{"compound": "Ti2Ru2CoCuAl2", "space_group": "I-4", "method": "BLYP", "DOS near E_F (about ±0.4 eV) [states/eV per atom]": 0.480}
{"compound": "MnRu3Al2", "space_group": "P4/mmm", "method": "PBEsol", "remark": "not the ground state", "DOS near E_F (about ±0.2 eV) [states/eV per atom]": 0.644, "spin polarisation of the electronic states near the Fermi level [%]": 29.47, "Hill shear modulus [GPa]": 123.3, "polycrystalline Young's modulus (Hill) [GPa]": 313.8, "c11 [GPa]": 351.4, "c12 [GPa]": 169.1}
{"compound": "Na2LiPSe4", "space_group": "I-4", "method": "LDA", "calculated E_gap [eV]": 1.12}
{"compound": "Rb2CuAuCl2Br4", "space_group": "I4/mmm", "system": "1 GPa", "method": "HSE06", "calculated min. direct gap [eV]": 1.052}
{"compound": "Pd3Au", "space_group": "Cmmm", "method": "PBEsol", "DOS near E_F (about ±0.2 eV) [states/eV per atom]": 1.490, "avg. Fermi velocity v_F [10⁵ m/s]": 2.754}
{"compound": "Sn5Ge3O8", "space_group": "P4mm", "system": "P4mm-type order, 50% pairs of dissimilar atoms", "method": "SCAN", "calculated min. direct gap [eV]": 1.634}
{"compound": "BaPdC2O6", "space_group": "R-3m", "method": "MACE-MPA-0 (machine-learned potential)", "lowest Γ-point phonon frequency excluding acoustic modes (imaginary reported as negative) [1/cm]": -105.8}
{"compound": "Pd2Al", "space_group": "C2/m", "method": "PBEsol", "formation enthalpy [eV/atom]": -0.79}
{"compound": "U2Rh2In", "space_group": "P4/mbm", "method": "MACE-MPA-0 (machine-learned potential)", "atomic volume [Å³/atom]": 20.7}
{"compound": "MnFe2Al", "space_group": "P4/mmm", "method": "HSE06", "calculated E_gap [eV]": 0.00}
{"compound": "Zn6Hg2S6TeSe", "space_group": "Imm2", "system": "-1.6% (001) biaxial strain", "method": "PBEsol", "atomic volume [Å³/atom]": 21.8}
{"compound": "Mg2NbN3", "space_group": "C2/c", "system": "lattice parameters set to Mg2SbN3 values", "method": "PET-OMat-S (machine-learned potential)", "bulk modulus B [GPa]": 120}
{"compound": "LiBa2RuO6", "space_group": "Fm-3m", "method": "r2SCAN", "Debye temperature from elastic constants [K]": 401.6}
{"compound": "SrRuO3", "space_group": "P63mc", "system": "5 GPa", "method": "r2SCAN", "DOS near E_F (about ±0.2 eV) [states/eV per atom]": 0.662}
{"compound": "KLaCl4", "space_group": "P4/mmm", "method": "RPA@r²SCAN", "formation enthalpy [eV/atom]": -2.53}
{"compound": "CdHgSSe", "space_group": "P3m1", "system": "-2.4% (0001) biaxial strain", "method": "r2SCAN", "lowest Γ-point phonon frequency excluding acoustic modes (imaginary reported as negative) [1/cm]": 23.70}